Calculated properties

PBEsol on HSE06 geometries run on monoclinic ZrO2, Cl substitutional on O, charge +2, spin 1/2, on the O site with 3 Zr at a mean 2.09 Å, about C1 symmetry, nucleus: Zr with 7 O at 2.05 to 2.31 Å, 2.15 Å from the atom with the most spin (remark: this charge is never the stable one) finished: ⁹¹Zr nuclear quadrupole coupling constant (NQCC) = -19.1 MHz, local spin population from Voronoi analysis = -0.010 electrons